PBEsol ΔSCF on r²SCAN+rVV10 geometries run on α-cristobalite SiO₂(101) with 4.9 Q³ silanols/nm², C atom (in C3H9NSi; bonded to 3 H and Si) of the adsorbed product of the step O-SiMe2(NMe2)* + H → O-SiMe(NMe2)* + CH4 (earlier: SiMe2(NMe2)2 binds at O-H and loses NMe2 as HNMe2), coverage 0.61 per nm² (remark: not checked against measurements; the product may have lower forms) finished: change in C 1s binding energy from that of C bonded to one Si and 3 H in bis(dimethylamino)dimethylsilane vapour = 0.30 eV